First-principles data

[optB86b-vdW] CdHg4Se8Zn3 (R3m, No. 160) (remark: doubtful: it includes the strain energy of another functional's geometry): energy of formation = -0.36 eV per atom
[LDA] AlGa3P2Sb2 (R3m, No. 160) (remark: doubtful: it includes the strain energy of another functional's geometry): energy of formation = -0.19 eV per atom
[RPA@r2SCAN] Ni3O4 (Cmmm, No. 65) (remark: not the ground state; doubtful): energy of formation = -0.80 eV per atom
[mBEEF] La2NiRh3 (R-3m, No. 166): energy of formation = -0.70 eV per atom
[PBEsol] BaCaAs2 (P-6m2): energy of formation = -1.08 eV per atom
[vdW-DF2] HgMn3STe3 (Amm2, No. 38) (remark: not the ground state): energy of formation = -0.17 eV per atom
[PBEsol] In3LaTi2 (P4/mmm, No. 123): energy of formation = -0.23 eV per atom
[r2SCAN] GeRu2Ti (P4/mmm, No. 123): energy of formation = -0.69 eV per atom
[r2SCAN] As4Ga2MgSn (I-42m, No. 121): energy of formation = -0.42 eV per atom
[AM05] LaLi2LuTe4 (P2/m, No. 10): energy of formation = -1.29 eV per atom
[PBEsol] GaSc2Ti (P4/mmm, No. 123): energy of formation = -0.28 eV per atom
[PBEsol] ZrCoGe2 (P4/nmm): energy of formation = -0.63 eV per atom